Relaxed structures from a DFT study of interstitial O near the interface of amorphous Al2O3 on amorphous In3GaZn2O8

They can include metastable forms and reference structures, such as a clean host or a free molecule. Learned potentials proposed many of the starting structures, and made any amorphous part.

A periodic cell (Al52Ga10In30O159Zn20), relaxed in r2SCAN:
271
Lattice="11 0 0 0 11 0 0 0 26.1985" pbc="T T T"
O 0.34 10.067 0.216
O 7.54 9.461 0.254
In 8.231 3.514 0.387
In 2.539 3.718 0.623
O 5.519 7.157 0.621
Zn 6.933 0.234 0.785
Zn 3.596 0.308 0.77
O 9.237 5.185 0.949
Ga 5.709 5.259 1.029
O 5.965 3.179 1.133
In 3.449 7.437 1.135
In 9.4 9.106 1.089
O 1.302 7.724 1.173
O 3.833 5.2 1.405
In 0.099 6.009 1.435
Zn 0.035 2.379 1.621
O 9.164 2.21 1.679
O 3.263 9.651 1.75
O 3.273 2.015 1.893
Zn 1.325 9.702 1.981
O 1.012 3.961 2.248
O 5.851 0.089 2.398
O 9.474 7.474 2.406
O 0.852 0.769 2.583
O 8.873 10.495 2.602
O 6.527 5.623 2.716
Zn 8.451 5.733 2.65
In 5.326 2.089 2.765
O 3.929 7.22 3.209
Zn 4.081 5.125 3.399
Ga 2.343 1.529 3.47
Zn 8.847 2.695 3.503
Ga 10.334 0.065 3.561
In 4.27 9.436 3.582
O 0.581 6.497 3.68
O 0.258 9.416 3.677
O 7.152 1.931 3.932
O 9.39 4.493 3.925
Ga 10.195 7.715 4.136
In 7.252 10.691 4.139
O 4.702 3.476 4.168
O 6.149 8.912 4.199
O 3.564 0.367 4.256
In 0.609 4.383 4.286
Zn 2.345 7.085 4.449
In 6.386 6.862 4.514
O 10.038 1.508 4.621
O 2.63 5.217 4.795
O 1.766 2.566 4.874
O 8.512 7.113 4.991
O 3.012 8.731 5.275
Zn 1.207 9.41 5.423
In 6.262 2.813 5.62
O 6.774 4.936 5.63
O 8.819 10.168 5.58
O 6.298 0.481 5.977
In 8.854 4.928 5.974
O 10.804 8.088 5.95
Zn 4.256 0.502 6.051
O 10.94 4.618 6.249
In 3.119 3.943 6.257
O 5.257 6.947 6.295
In 9.153 1.044 6.486
Zn 1.135 1.647 6.489
O 4.452 2.374 6.615
O 8.099 2.922 6.741
In 8.816 8.397 6.83
O 1.225 10.699 6.811
Zn 0.176 6.377 6.955
In 4.064 8.311 7.157
Zn 5.896 5.454 7.316
O 2.003 6.782 7.266
O 10.635 1.817 7.636
O 9.272 6.384 7.599
O 2.083 2.882 7.749
O 4.303 10.357 7.659
O 2.015 8.066 8.031
O 7.158 8.774 8.044
In 6.424 10.799 8.016
O 4.221 4.694 8.091
Ga 0.871 9.677 8.247
O 8.342 0.568 8.397
In 3.982 2.568 8.715
O 10.169 9.196 8.804
O 5.94 1.75 8.904
In 7.782 2.789 8.858
O 6.845 4.826 8.928
In 0.378 3.037 9.113
Zn 8.638 5.614 9.257
O 4.453 8.094 9.316
O 9.46 3.871 9.693
O 1.782 9.748 9.861
In 3.956 10.165 9.897
O 3.24 1.124 10.029
Zn 2.329 7.615 9.954
In 6.592 8.238 10.017
In 4.863 5.219 10.062
In 9.26 0.099 10.181
O 6.081 10.3 10.238
O 1.846 3.743 10.409
O 8.538 7.216 10.414
Ga 10.183 8.085 10.353
O 10.819 1.401 10.469
O 0.572 6.96 10.637
Zn 1.475 0.506 10.721
O 4.65 3.269 10.735
Zn 5.965 1.639 10.919
O 7.955 1.695 10.878
O 3.236 6.323 11.076
O 6.055 6.49 11.191
O 9.855 9.541 11.529
Ga 3.026 2.768 11.585
In 9.277 2.937 11.85
In 1.45 5.32 11.851
O 3.724 9.532 12.006
Zn 7.917 6.361 12.143
In 4.524 7.482 12.318
O 2.126 1.317 12.365
O 10.856 4.033 12.434
O 7.984 4.513 12.601
O 6.279 8.619 12.626
O 5.294 1.258 12.689
Zn 5.524 10.379 12.773
O 2.912 4.101 12.862
O 10.024 1.411 13.32
Ga 9.926 8.976 13.304
O 8.706 7.572 13.489
Ga 0.842 1.452 13.632
O 0.629 8.391 13.731
In 2.464 9.481 13.654
O 0.92 5.678 14.029
O 3.419 7.546 14.011
Ga 5.883 2.072 14.203
O 5.686 3.918 14.24
Al 10.965 4.238 14.163
Al 7.537 4.215 14.282
Zn 3.852 4.508 14.379
O 7.694 2.415 14.478
In 7.137 8.523 14.565
O 1.309 10.953 14.59
O 6.332 10.456 14.664
O 0.934 2.898 14.755
O 9.399 9.927 14.823
O 9.449 4.499 15.045
Al 0.75 7.106 14.953
In 9.141 1.085 15.223
O 7.282 5.712 15.347
O 3.066 9.4 15.726
O 5.234 1.583 15.924
O 4.045 5.783 15.908
O 10.205 7.264 15.86
Al 3.642 7.651 15.859
O 5.62 7.694 15.927
Al 8.967 5.981 15.958
O 1.92 6.909 16.226
Al 6.132 0.072 16.282
O 3.001 3.542 16.295
Al 9.758 8.968 16.314
Al 1.819 10.534 16.282
Al 5.768 5.864 16.383
Al 1.226 2.659 16.517
O 8.073 8.469 16.62
O 10.387 2.069 16.702
Al 2.367 5.212 16.696
O 7.816 0.4 16.789
O 2.057 1.156 16.884
O 0.277 9.734 16.944
Al 4.531 2.881 16.955
O 0.635 4.337 17.042
O 5.729 4.192 17.214
Al 9.769 3.597 17.387
O 5.484 9.86 17.39
O 8.877 5.179 17.538
Al 6.527 8.29 17.483
O 8.03 2.897 17.819
O 3.849 7.767 17.866
O 6.604 6.427 17.959
Al 7.253 4.468 18.112
O 2.578 10.272 18.222
Al 7.9 1.241 18.34
Al 4.077 9.422 18.347
O 4.196 2.051 18.455
O 2.535 5.325 18.452
Al 2.531 1.155 18.715
Al 0.819 9.641 18.683
O 1.416 2.597 18.804
Al 2.694 6.986 18.95
Al 1.087 4.398 19.081
O 6.452 0.629 19.165
O 10.182 3.517 19.183
O 1.31 8.022 19.168
O 6.802 8.575 19.241
O 10.132 9.118 19.279
O 9.308 0.906 19.367
O 0.018 5.782 19.449
Al 10.867 1.875 19.535
O 0.769 0.231 19.564
Al 7.186 6.843 19.688
O 7.475 4.77 19.866
Al 10.64 7.465 19.915
Al 5.059 1.579 19.966
Al 9.411 5.066 19.952
O 8.897 6.839 20.037
O 4.506 9.394 20.142
Al 6.354 10.027 20.287
Al 9.454 10.379 20.269
O 3.33 0.919 20.403
O 3.401 6.815 20.555
O 1.809 4.339 20.901
O 5.903 6.428 20.867
O 5.892 2.869 20.961
O 7.944 10.237 21.073
O 0.409 1.929 21.277
Al 6.109 4.672 21.311
Al 4.794 7.799 21.306
O 5.544 0.401 21.385
Al 0.924 0.216 21.473
O 2.052 9.85 21.548
Al 3.766 10.52 21.479
O 9.809 4.66 21.633
Al 2.912 5.525 21.643
O 0.12 7.457 21.631
O 10.382 10.426 21.747
O 6.134 8.817 21.973
Al 1.342 3.121 22.089
O 4.334 4.601 22.197
Al 6.48 1.709 22.295
Al 1.673 8.178 22.396
Al 0.079 5.778 22.531
O 3.59 8.286 22.599
O 8.144 2.295 22.68
Al 7.526 9.589 22.658
O 7.154 4.868 22.823
O 1.855 6.323 22.809
O 2.736 2.43 22.997
Al 8.787 4.095 22.968
O 0.608 4.064 23.337
O 3.952 10.929 23.291
O 0.99 0.44 23.435
Al 10.412 9.998 23.439
Al 4.114 3.42 23.503
O 8.941 8.901 23.476
O 7.002 0.09 23.572
O 5.558 2.405 23.677
O 9.788 5.895 23.781
Al 2.626 0.878 23.881
O 0.718 8.823 23.869
O 4.956 6.427 24.084
Al 6.509 5.763 24.231
Al 4.092 7.895 24.228
Al 8.51 1.496 24.252
Al 5.379 10.79 24.343
Al 9.199 7.382 24.433
O 9.803 0.319 24.575
O 9.311 3.353 24.592
O 5.338 9.091 24.824
O 7.503 7.114 24.851
Al 0.033 3.862 24.969
O 3.974 3.386 25.286
Al 0.508 0.605 25.361
O 2.772 8.032 25.368
O 2.327 0.617 25.557
O 7.425 1.78 25.641
Al 5.65 2.577 25.579
O 6.554 4.601 25.566
Al 0.982 8.406 25.635
O 5.153 0.756 25.819
O 10.224 7.781 25.802
Al 6.499 8.208 25.84
O 0.439 2.335 25.858
O 1 4.96 25.963

A periodic cell (Al52Ga10In30O159Zn20), relaxed in r2SCAN:
271
Lattice="11 0 0 0 11 0 0 0 26.1985" pbc="T T T"
O 7.554 9.463 0.244
O 0.348 10.072 0.215
In 8.236 3.506 0.397
In 2.553 3.732 0.612
O 5.543 7.157 0.614
Zn 6.935 0.231 0.771
Zn 3.589 0.332 0.751
O 9.267 5.162 0.965
Ga 5.729 5.259 1.026
O 5.973 3.169 1.134
In 3.474 7.441 1.117
In 9.413 9.11 1.08
O 1.326 7.731 1.167
O 3.851 5.206 1.393
In 0.12 6.018 1.429
Zn 0.05 2.416 1.624
O 9.182 2.216 1.696
O 3.278 9.665 1.717
O 3.277 2.039 1.872
Zn 1.345 9.704 1.976
O 1.04 3.982 2.264
O 5.868 0.081 2.393
O 9.496 7.473 2.389
O 0.874 0.792 2.578
O 8.891 10.498 2.595
O 6.57 5.611 2.699
Zn 8.494 5.719 2.668
In 5.322 2.081 2.772
O 3.995 7.222 3.179
Zn 4.093 5.133 3.39
Ga 10.357 0.084 3.535
Ga 2.356 1.569 3.461
Zn 8.868 2.703 3.52
In 4.34 9.498 3.513
O 0.611 6.523 3.667
O 0.271 9.431 3.664
O 7.162 1.941 3.919
O 9.44 4.489 3.966
Ga 10.21 7.731 4.117
In 7.286 10.704 4.138
O 3.651 0.457 4.201
O 4.709 3.491 4.163
O 6.185 8.926 4.193
In 0.642 4.425 4.311
Zn 2.391 7.13 4.372
In 6.399 6.862 4.472
O 10.037 1.493 4.628
O 2.657 5.26 4.802
O 1.766 2.569 4.893
O 8.526 7.111 4.957
O 3.053 8.82 5.145
Zn 1.229 9.399 5.413
In 6.288 2.835 5.611
O 6.813 4.936 5.621
O 8.819 10.16 5.596
O 10.797 8.106 5.928
Zn 4.293 0.519 6.019
O 6.335 0.507 5.981
In 8.893 4.943 6.006
In 3.12 3.942 6.244
O 5.282 6.936 6.243
O 0.019 4.715 6.303
In 9.149 1.038 6.495
Zn 1.183 1.583 6.513
O 4.475 2.387 6.608
O 8.129 2.936 6.75
In 8.772 8.379 6.794
O 1.268 10.619 6.864
Zn 0.225 6.478 6.968
O 2.261 7.136 7.136
In 4.079 8.318 7.066
Zn 5.896 5.452 7.292
O 10.661 1.784 7.621
O 9.239 6.407 7.598
O 4.299 10.352 7.608
O 2.088 2.87 7.744
O 7.096 8.753 7.991
In 6.415 10.799 8.014
O 4.203 4.703 8.066
O 1.367 7.694 8.201
Ga 0.813 9.608 8.281
O 8.324 0.583 8.403
In 3.978 2.555 8.702
O 5.923 1.737 8.929
In 7.765 2.789 8.862
O 6.821 4.822 8.919
O 10.095 9.248 8.891
In 0.364 3.029 9.1
O 4.296 8.089 9.241
Zn 8.617 5.616 9.252
O 9.448 3.873 9.686
In 6.544 8.198 9.947
O 1.764 9.714 9.87
In 3.925 10.151 9.869
O 3.21 1.104 9.993
In 4.799 5.226 10.036
Zn 2.273 7.619 9.997
In 9.247 0.093 10.187
O 6.05 10.235 10.208
O 1.8 3.776 10.411
O 8.494 7.213 10.416
Ga 10.131 8.097 10.419
O 10.805 1.403 10.466
Zn 1.458 0.495 10.707
O 4.604 3.274 10.726
O 0.519 7.011 10.815
Zn 5.942 1.682 10.938
O 7.936 1.702 10.885
O 3.205 6.317 11.089
O 6.008 6.504 11.141
Ga 2.974 2.798 11.576
O 9.806 9.557 11.582
In 9.261 2.94 11.859
In 1.408 5.337 11.893
O 3.713 9.521 12
Zn 7.883 6.379 12.151
O 2.105 1.331 12.344
In 4.5 7.471 12.326
O 10.83 4.031 12.47
O 7.965 4.529 12.616
O 5.296 1.236 12.688
O 6.254 8.582 12.665
Zn 5.516 10.354 12.767
O 2.885 4.111 12.869
O 10.014 1.408 13.326
Ga 9.914 8.97 13.338
O 8.696 7.56 13.517
Ga 0.833 1.45 13.628
In 2.452 9.465 13.652
O 0.614 8.389 13.773
O 3.396 7.532 14.018
O 0.905 5.665 14.079
Ga 5.878 2.048 14.207
O 5.667 3.896 14.241
Al 10.949 4.225 14.2
Al 7.512 4.208 14.292
Zn 3.834 4.487 14.389
O 7.687 2.409 14.477
In 7.126 8.523 14.584
O 1.313 10.951 14.579
O 6.328 10.462 14.667
O 0.927 2.882 14.768
O 9.386 9.925 14.851
Al 0.736 7.102 14.988
O 9.437 4.477 15.095
In 9.136 1.083 15.229
O 7.266 5.697 15.362
O 3.064 9.397 15.725
O 5.228 1.577 15.931
O 4.033 5.777 15.91
O 10.192 7.259 15.891
Al 3.632 7.647 15.864
O 5.608 7.688 15.936
Al 8.948 5.982 15.977
Al 6.127 0.068 16.288
O 2.995 3.537 16.297
O 1.915 6.913 16.252
Al 9.748 8.966 16.339
Al 1.815 10.53 16.273
Al 5.752 5.859 16.394
Al 1.222 2.649 16.531
O 8.06 8.461 16.634
O 10.382 2.062 16.716
Al 2.359 5.207 16.697
O 7.811 0.397 16.794
O 2.058 1.146 16.883
O 0.278 9.73 16.943
Al 4.524 2.874 16.96
O 0.63 4.337 17.038
O 5.717 4.188 17.225
Al 9.759 3.603 17.371
O 5.48 9.857 17.395
Al 6.512 8.283 17.492
O 8.868 5.186 17.562
O 8.022 2.899 17.814
O 3.851 7.764 17.871
O 6.591 6.422 17.969
Al 7.242 4.466 18.119
O 2.577 10.267 18.227
Al 7.895 1.244 18.341
Al 4.073 9.419 18.352
O 4.189 2.045 18.459
O 2.531 5.318 18.453
Al 2.527 1.147 18.715
Al 0.82 9.638 18.68
O 1.413 2.595 18.788
Al 2.689 6.981 18.947
Al 1.081 4.396 19.078
O 6.449 0.629 19.167
O 10.179 3.518 19.174
O 1.308 8.021 19.171
O 6.797 8.571 19.247
O 10.128 9.117 19.271
O 9.303 0.907 19.366
O 0.017 5.783 19.447
Al 10.861 1.876 19.522
O 0.766 0.232 19.555
Al 7.184 6.841 19.693
O 7.47 4.766 19.873
Al 9.408 5.066 19.942
Al 10.637 7.465 19.914
Al 5.053 1.576 19.97
O 8.895 6.838 20.039
O 4.505 9.393 20.144
Al 6.352 10.026 20.289
Al 9.451 10.379 20.263
O 3.322 0.916 20.407
O 3.402 6.813 20.55
O 1.807 4.336 20.896
O 5.903 6.426 20.872
O 5.891 2.865 20.962
O 7.944 10.238 21.071
O 0.409 1.929 21.265
Al 6.11 4.669 21.311
Al 4.796 7.798 21.301
O 5.54 0.397 21.386
Al 0.925 0.216 21.46
O 2.049 9.847 21.543
Al 3.763 10.513 21.479
O 9.808 4.661 21.626
Al 2.914 5.521 21.637
O 0.118 7.457 21.63
O 10.384 10.426 21.739
O 6.136 8.816 21.974
Al 1.341 3.118 22.084
O 4.335 4.599 22.194
Al 6.484 1.703 22.292
Al 1.674 8.175 22.391
Al 0.082 5.774 22.524
O 3.593 8.288 22.592
O 8.149 2.292 22.674
Al 7.531 9.587 22.657
O 7.157 4.863 22.822
O 1.857 6.321 22.802
O 2.738 2.429 22.99
Al 8.79 4.088 22.96
O 0.609 4.06 23.333
O 3.949 10.925 23.291
O 0.985 0.442 23.426
Al 10.423 10.006 23.433
Al 4.119 3.415 23.496
O 8.951 8.905 23.473
O 7.005 0.09 23.567
O 5.564 2.401 23.674
O 9.801 5.893 23.782
Al 2.621 0.878 23.87
O 0.725 8.826 23.865
O 4.968 6.429 24.081
Al 8.517 1.502 24.25
Al 6.52 5.761 24.23
Al 4.104 7.898 24.218
Al 5.381 10.793 24.336
Al 9.215 7.384 24.426
O 9.807 0.322 24.575
O 9.309 3.354 24.588
O 7.518 7.112 24.843
O 5.35 9.092 24.817
Al 0.03 3.872 24.966
O 3.984 3.389 25.278
Al 0.504 0.615 25.363
O 2.784 8.034 25.356
O 2.321 0.632 25.547
O 7.434 1.777 25.642
Al 5.657 2.578 25.577
O 6.567 4.598 25.566
Al 0.995 8.411 25.628
O 5.158 0.758 25.813
O 10.239 7.779 25.798
Al 6.515 8.209 25.828
O 0.431 2.344 25.859
O 1.009 4.963 25.958

A periodic cell (Al52Ga10In30O159Zn20), relaxed in r2SCAN:
271
Lattice="11 0 0 0 11 0 0 0 26.1985" pbc="T T T"
O 0.332 10.061 0.221
O 7.542 9.453 0.251
In 8.228 3.512 0.387
In 2.554 3.717 0.643
O 5.515 7.15 0.632
Zn 6.948 0.22 0.805
Zn 3.587 0.297 0.782
O 9.233 5.175 0.97
O 5.971 3.177 1.132
Ga 5.702 5.25 1.069
In 9.398 9.099 1.092
In 3.459 7.439 1.162
O 1.312 7.733 1.18
In 0.091 6.022 1.405
O 3.825 5.2 1.455
Zn 0.035 2.348 1.621
O 9.16 2.219 1.696
O 3.263 9.645 1.787
O 3.262 1.994 1.903
Zn 1.318 9.701 1.997
O 1.032 3.92 2.239
O 5.854 0.07 2.414
O 9.469 7.464 2.4
O 0.849 0.74 2.591
O 8.841 10.492 2.593
In 5.335 2.064 2.745
O 6.531 5.652 2.74
Zn 8.441 5.738 2.662
O 3.949 7.206 3.249
Ga 10.309 0.049 3.544
Ga 2.325 1.55 3.496
Zn 8.826 2.704 3.517
Zn 4.044 5.115 3.492
O 0.595 6.469 3.604
In 4.234 9.47 3.643
O 0.217 9.392 3.688
O 9.384 4.494 3.937
O 7.142 1.939 3.959
O 4.762 3.48 4.084
Ga 10.197 7.67 4.129
In 7.233 10.715 4.181
O 3.536 0.395 4.308
In 0.646 4.368 4.253
O 6.107 8.947 4.274
Zn 2.317 7.082 4.385
In 6.329 6.895 4.545
O 10.01 1.494 4.591
O 1.694 2.557 4.893
O 2.628 5.242 4.952
O 8.495 7.137 4.989
O 2.912 8.733 5.259
Zn 1.134 9.441 5.458
In 6.209 2.905 5.611
O 8.805 10.18 5.606
O 6.747 5.024 5.678
O 10.845 7.986 5.937
O 6.245 0.549 5.997
In 8.845 5.021 5.982
Zn 4.229 0.678 6.097
O 10.938 4.83 6.13
O 5.117 6.968 6.315
In 9.207 1.079 6.477
Zn 1.149 1.608 6.517
O 4.368 2.598 6.6
O 8.092 2.974 6.7
In 2.772 4.233 6.717
O 0.871 10.709 6.846
In 8.858 8.415 6.858
Zn 0.334 6.477 7.122
In 3.927 8.358 7.193
O 10.596 2.279 7.442
Zn 5.833 5.523 7.35
O 9.285 6.423 7.619
O 4.236 10.416 7.645
O 2.127 2.591 7.896
O 1.869 7.967 7.893
In 6.432 10.802 7.993
O 7.197 8.816 8.06
O 4.202 4.768 8.235
O 1.387 5.274 8.204
Ga 0.937 9.562 8.291
O 8.417 0.592 8.357
In 4.092 2.532 8.731
O 6.027 1.764 8.838
In 7.851 2.806 8.832
O 10.182 9.164 8.841
O 6.841 4.853 8.908
In 0.433 3.384 9.051
Zn 8.615 5.679 9.261
O 4.529 8.114 9.297
Zn 2.089 6.725 9.434
O 9.438 3.95 9.72
O 1.734 10.005 9.855
In 3.869 10.084 9.902
In 6.604 8.299 10.039
In 9.367 0.099 10.137
O 3.42 1.143 10.147
In 4.974 5.177 10.167
O 6.032 10.368 10.207
O 10.83 1.543 10.3
O 8.521 7.256 10.442
Ga 10.207 8.07 10.392
O 1.922 3.705 10.506
Zn 1.526 0.775 10.585
O 0.517 6.861 10.688
O 8.004 1.662 10.844
O 4.783 3.228 10.76
Zn 6.021 1.469 10.881
O 3.228 6.265 10.972
O 6.07 6.529 11.245
O 9.883 9.555 11.539
Ga 3.175 2.747 11.642
In 9.301 2.949 11.808
In 1.498 5.301 11.939
O 3.7 9.582 12.031
Zn 7.923 6.362 12.151
In 4.431 7.529 12.205
O 2.114 1.357 12.343
O 10.878 4.019 12.459
O 8.016 4.517 12.611
O 6.214 8.666 12.604
O 5.279 1.286 12.697
Zn 5.439 10.402 12.835
O 3.006 4.103 12.892
O 10.029 1.408 13.289
Ga 9.91 8.997 13.308
O 8.677 7.603 13.489
Ga 0.841 1.457 13.618
In 2.414 9.454 13.638
O 0.598 8.367 13.744
O 3.412 7.524 13.973
O 0.934 5.651 14.076
Ga 5.9 2.084 14.209
Al 10.956 4.221 14.19
O 5.72 3.928 14.254
Al 7.564 4.219 14.292
Zn 3.902 4.543 14.414
O 7.712 2.414 14.484
In 7.09 8.515 14.541
O 1.304 10.955 14.577
O 6.319 10.462 14.67
O 0.934 2.883 14.766
O 9.406 9.945 14.829
Al 0.736 7.096 14.973
O 9.445 4.499 15.074
In 9.155 1.086 15.214
O 7.287 5.719 15.359
O 3.057 9.39 15.702
Al 3.639 7.65 15.837
O 5.243 1.593 15.929
O 4.048 5.791 15.927
O 10.197 7.264 15.875
O 5.612 7.699 15.924
Al 8.958 5.989 15.985
O 1.923 6.913 16.231
Al 6.134 0.08 16.29
O 3.003 3.546 16.308
Al 9.748 8.975 16.314
Al 1.819 10.531 16.269
Al 5.774 5.871 16.396
Al 1.231 2.654 16.53
O 8.063 8.474 16.608
O 10.388 2.066 16.709
Al 2.361 5.212 16.701
O 7.82 0.401 16.788
O 2.065 1.148 16.879
O 0.278 9.732 16.938
Al 4.533 2.883 16.964
O 0.633 4.338 17.042
O 5.728 4.197 17.226
Al 9.769 3.597 17.389
O 5.481 9.865 17.391
Al 6.527 8.299 17.482
O 8.876 5.18 17.56
O 8.031 2.896 17.825
O 3.853 7.767 17.869
O 6.606 6.436 17.963
Al 7.252 4.462 18.124
O 2.582 10.266 18.217
Al 7.905 1.238 18.341
Al 4.08 9.419 18.354
O 4.198 2.046 18.459
O 2.53 5.326 18.456
Al 2.533 1.146 18.714
Al 0.82 9.638 18.676
O 1.418 2.594 18.791
Al 2.697 6.987 18.952
Al 1.086 4.396 19.087
O 6.457 0.63 19.169
O 10.187 3.514 19.186
O 1.311 8.021 19.169
O 6.806 8.582 19.242
O 10.133 9.117 19.276
O 9.312 0.902 19.368
Al 10.871 1.871 19.532
O 0.018 5.781 19.455
O 0.777 0.229 19.559
Al 7.186 6.849 19.692
O 7.473 4.769 19.875
Al 10.642 7.465 19.918
Al 5.061 1.579 19.971
Al 9.409 5.066 19.953
O 8.897 6.84 20.042
O 4.509 9.393 20.148
Al 6.357 10.028 20.293
Al 9.454 10.374 20.27
O 3.33 0.916 20.405
O 3.4 6.814 20.559
O 1.811 4.332 20.902
O 5.904 6.43 20.871
O 5.891 2.87 20.968
O 7.947 10.236 21.081
O 0.416 1.924 21.273
Al 6.111 4.674 21.319
Al 4.793 7.798 21.313
O 5.546 0.402 21.389
Al 0.93 0.211 21.469
Al 3.77 10.52 21.483
O 9.807 4.657 21.634
Al 2.912 5.521 21.645
O 0.121 7.457 21.635
O 2.058 9.846 21.552
O 10.389 10.419 21.744
O 6.134 8.817 21.978
Al 1.344 3.115 22.093
O 4.333 4.6 22.204
Al 6.478 1.711 22.301
Al 1.676 8.173 22.4
Al 0.076 5.774 22.533
O 3.59 8.279 22.608
O 8.143 2.294 22.688
Al 7.527 9.586 22.666
O 7.153 4.866 22.832
O 1.853 6.316 22.812
O 2.737 2.427 23.006
Al 8.79 4.097 22.976
O 0.605 4.056 23.34
O 3.958 10.926 23.296
O 0.992 0.437 23.434
Al 10.416 9.993 23.436
Al 4.114 3.421 23.513
O 8.945 8.896 23.479
O 7.003 0.086 23.58
O 5.558 2.404 23.686
O 9.782 5.891 23.779
Al 2.628 0.872 23.886
O 0.722 8.82 23.875
O 4.958 6.423 24.092
Al 6.51 5.758 24.244
Al 4.093 7.89 24.238
Al 8.506 1.486 24.255
Al 9.201 7.377 24.438
Al 5.381 10.786 24.356
O 9.803 0.311 24.572
O 9.312 3.351 24.599
O 5.339 9.086 24.832
O 7.505 7.111 24.859
Al 0.039 3.843 24.973
O 3.976 3.385 25.297
Al 0.507 0.592 25.36
O 2.779 8.031 25.383
O 2.326 0.595 25.56
O 7.428 1.769 25.65
Al 5.651 2.57 25.586
O 6.555 4.606 25.583
Al 0.991 8.409 25.641
O 5.152 0.751 25.833
O 10.234 7.763 25.809
Al 6.497 8.199 25.848
O 0.435 2.317 25.86
O 1 4.946 25.968
